{"formula": "monoclinic HfUCa2N4", "sg": "P2/m", "xc": "DFT (r2SCAN)", "uranium 6d occupation number per atom": 1.9, "centroid of the occupied U 6d PDOS (E_F = 0) [eV]": -4.39, "uranium 5f occupation number per atom": 2.8, "centroid of the occupied U 5f PDOS (E_F = 0) [eV]": -1.74, "hafnium 5d occupation number per atom": 2.0, "centroid of the occupied Hf 5d PDOS (E_F = 0) [eV]": -4.18}
{"formula": "tetragonal Zn6NiCo", "sg": "I4/mmm", "xc": "DFT (r2SCAN)", "V_zz(Co) [×10²¹ V/m²]": 2.24, "quadrupole asymmetry parameter for cobalt": 0.40, "magnitude of the Co quadrupole coupling constant [MHz]": 22.8, "highest Co NQR frequency [MHz]": 4.80, "V_zz(Ni) [×10²¹ V/m²]": 1.73, "quadrupole asymmetry parameter for nickel": 0.08}
{"formula": "orthorhombic Ce2LiRbSe4", "sg": "Cmcm", "xc": "r2SCAN+rVV10", "net spin moment [μB per atom]": 0.00}
{"formula": "orthorhombic Ga5Ni2Mg", "sg": "Immm", "xc": "DFT (r2SCAN)", "nickel 3d occupation number per atom": 8.9, "centroid of the occupied Ni 3d PDOS (E_F = 0) [eV]": -2.18, "gallium 4s occupation number per atom": 1.1, "centroid of the occupied Ga 4s PDOS (E_F = 0) [eV]": -6.63, "gallium 4p occupation number per atom": 2.3, "centroid of the occupied Ga 4p PDOS (E_F = 0) [eV]": -4.11}
{"formula": "PbLa2I2", "sg": "P-3m1", "xc": "r2SCAN+rVV10", "CBM effective mass [m₀]": 0.37}
{"formula": "orthorhombic Pd5Sr2Si4", "sg": "Cmce", "xc": "DFT (r2SCAN)", "width of the hyperbolic region [eV]": 0.00, "average interband ε₂ between 800 and 2500 nm": 27}
{"formula": "monoclinic RuAg2SrF8", "sg": "P2/m", "xc": "DFT (r2SCAN)", "mean atoms-in-molecules (AIM) basin volume for Ag [Å3]": 19.7, "mean atoms-in-molecules (AIM) basin volume for Sr [Å3]": 17.2, "mean atoms-in-molecules (AIM) basin volume for Ru [Å3]": 10.7, "mean atoms-in-molecules (AIM) basin volume for F [Å3]": 13.6}
{"formula": "monoclinic GaNiLa", "sg": "C2/m", "xc": "DFT (r2SCAN)", "unscreened free-electron (Drude) plasma energy [eV]": 3.21, "minimum unscreened ħω_p over polarizations [eV]": 2.74, "lowest-energy plasmon [eV]": 12.84, "solar absorptance at zero transmittance [%]": 43, "luminous transmittance T_lum for a 10 nm thin film [%]": 25, "width of the hyperbolic region [eV]": 0.00}